Computed values

HSE06 predicts that V_Al near the interfaces of Si$_3$N$_4$ on polar-terminated Al$_{0.25}$Ga$_{0.75}$N (5.8 Å into the Al$_{0.25}$Ga$_{0.75}$N from interface 1, the metal face, (0001), of Al$_{0.25}$Ga$_{0.75}$N against Si$_3$N$_4$, site bonded to 4 N) (remark: one site in one model; a metastable level; the defect moves or rebonds away from this site; this method missed its lab check) has a transition level above valence band of Al0.25Ga0.75N (+3/+2) of 1.18 eV, a transition level below conduction band of Al0.25Ga0.75N (+3/+2) of 2.54 eV, a transition level above valence band of amorphous Si3N4 (+3/+2) of 0.36 eV, a transition level below conduction band of amorphous Si3N4 (+3/+2) of 4.09 eV, a transition level above valence band of Al0.25Ga0.75N (+2/+1) of 1.03 eV and a transition level below conduction band of Al0.25Ga0.75N (+2/+1) of 2.69 eV.

r2SCAN predicts that the Se-for-N substitution at a threefold N bonded to three Ga, close to the interface between SiO$_2$ and the polar faces of Al$_{0.25}$Ga$_{0.75}$N (depth 1.1 Å in the Al$_{0.25}$Ga$_{0.75}$N, N-polar (000$\bar{1}$) face against SiO$_2$, interface 2) (remark: one site in one model; the defect moves or rebonds away from this site; the same calculation in HSE06 missed its lab check) has a transition level above valence band of Al0.25Ga0.75N (+2/0) of 0.73 eV.